Calculated properties

Formula, Symmetry, Case, Method, Remark, Result, observed
TiTaSi, -, "film with its surfaces parallel to the (100) planes, roughly 11 angstroms thick, using the ordered phase's crystallographic axes", r2SCAN meta-GGA, -, "near-Fermi-level density of states (DOS, window half-width ≈ 0.2 eV) 0.768 states/eV per atom", -
DyCd, Pm-3m, -, rMS-RPBEl, -, calculated VBM–CBM gap 0.00 eV, -
Mg7Au, Fm-3m, "neutral O at an interstitial site, 64-atom host supercell", r2SCAN meta-GGA, -, maximum change in position of a host atom 0.057 Å, -
RbHg2ScTe4, I222, -, DD-RSH-CAM, -, calculated VBM–CBM gap 2.38 eV, -
BiSb3SeTe5, -, "Pb incorporated on the Sb sublattice (site 2 of 3) in a sheet, on 1 of 6 sublattice sites", r2SCAN meta-GGA, -, calculated largest energy gap near the Fermi level 0.871 eV; calculated HOMO-LUMO gap 0.000 eV, -
TaNbIrAl3, P63mc, -, PET-OMat-S (machine-learned potential), -, cell volume per atom 15.6 Å3/atom, -
Mg4CuGa, C2/c, "(001) surface, 9.5 Å film", r2SCAN+SOC, -, work function 3.68 eV, -
Ba3IrC3N3, P63/m, -, TM, doubtful: it includes the strain energy of another functional's geometry, ΔH_f -0.65 eV/atom, -
monoclinic gallium(III) sulfide, Cc, -, TASK, -, calculated VBM–CBM gap 3.24 eV, band gap = 3.2 eV
Mg3SeTe2, Cc, -, WC, doubtful: it includes the strain energy of another functional's geometry, ΔH_f -0.97 eV/atom, -
Hf4ZrS9Se, P3m1, -, DD-RSH-CAM, -, calculated largest energy gap near the Fermi level 1.440 eV; calculated HOMO-LUMO gap 1.440 eV, -
SrAs2O6 (10-11) surface, P63/mcm, 7.9 Å thin film, MS-PBEl, -, EA 3.32 eV, -
Ag3InAl2Se6, I-4, "Zn incorporated on the Al sublattice (site 3 of 3), on 1 of 4 sublattice sites", HSE06 hybrid DFT, doubtful: it includes the strain energy of another functional's geometry, substitutional energy 1.92 eV, -
HfTaNb2S8, -, "Te incorporated on the S sublattice (next to 2 Nb and 1 Ta) in a sheet, on 1 of 24 sublattice sites", r2SCAN+SOC, doubtful, work function 5.48 eV, -
Fe2Rh6B (111) surface, Fm-3m, 4.5 Å thin film, DFT (PBEsol), -, "near-Fermi-level density of states (DOS, window half-width ≈ 0.2 eV) 1.204 states/eV per atom; spin polarization P close to the Fermi level -4.01 %; highest spin moment of any atom 3.242 Bohr magnetons", -
Ba6SSe5, C2/m, "P incorporated on the Se sublattice (site 2 of 3), on 1 of 15 sublattice sites", DFT (PBEsol), -, net magnetic moment of the simulation cell (spin only) 1 Bohr magnetons; highest spin moment of any atom 0.606 Bohr magnetons, -
Pt8Sb, I4/mmm, -, r2SCAN meta-GGA, -, a 8.427 Å; unit cell dimension c 4.001 Å; density ρ 19.66 g/cm3; mean distance to the closest neighbouring atom 2.808 Å; minimum distance between any two atoms 2.806 Å, -
LuSbO4, P4/nbm, -, r2SCAN meta-GGA, -, directional harmonic mean hole mass ⟨1/m_h*⟩⁻¹ 2.646 m₀, -
Ta5Rh, Cmmm, "neutral Ta vacancy defect (next to 4 Rh and 4 Ta), 36-atom host supercell", DFT (PBEsol), -, "near-Fermi-level density of states (DOS, window half-width ≈ 0.4 eV) 0.857 states/eV per atom", -
α-SrSiO3, C2/c, "Ca substituting for Sr (site 2 of 2), 1 in 6", MACE-MPA-0+D3(BJ) (machine-learned potential), -, substitutional energy 0.17 eV, -
ScZr2Zn3, P4/mmm, -, PET-MAD-S 1.6 (machine-learned potential), -, Voigt–Reuss–Hill shear modulus 26.59 GPa; Young's modulus (Voigt–Reuss–Hill average) 72.79 GPa; C11 111.3 GPa; C12 78.83 GPa; C13 86.85 GPa; C33 103.6 GPa, -
Zr2TiC2, C2/m, "(010) surface, 9.3 Å film", r2SCAN meta-GGA, -, work function 3.61 eV, -
HfTa3C2, P-3m1, -, DFT-LDA, doubtful: it includes the strain energy of another functional's geometry, ΔH_f -0.63 eV/atom, -
In2AlAs3 (10-10) surface, P-3m1, 6.8 Å thin film, r2SCAN meta-GGA, -, work function 4.38 eV, -